First-principles data

Within r2SCAN, (111) cleavage with Sc replacing Rh atoms at the fracture plane in rhodium (Fm$\bar{3}$m) (4.0 Sc per nm² or 1 per 4 primitive cells of the plane, neutral cell, cut between atomic planes 2.19 Å apart) (remark: not checked against measurements; r2SCAN probably overstates the clean faces' magnetism) is found to have a change in unrelaxed cleavage energy per Sc atom with respect to the pristine crystal of -0.11 eV, a σ$_{max}$ of the rigid traction–separation curve of 32.2 GPa and a relative shift of the maximum traction from the pure-crystal value of -6.6 %.